First-principles data

| compound | space group | theory | remark | formation energy [eV per atom] |
|---|---|---|---|---|
| rhombohedral Ru4VSc3 | R-3m, rhombohedral | WC | doubtful: it includes the strain energy of another functional's geometry | -0.53 |